First-principles data

hexagonal LaSc7 (P-6m2)
functional: vdW-DF-C09
remark: doubtful: it includes the strain energy of another functional's geometry
ΔH_mix from the P63/mmc end members Sc and La: 33.69 meV per atom

orthorhombic LaSc (Pmma)
functional: PET-OMat-S (machine-learned potential)
remark: doubtful: the cell and its end members may not have kept one structure
ΔH_mix from the P63/mmc end members Sc and La: 48.12 meV per atom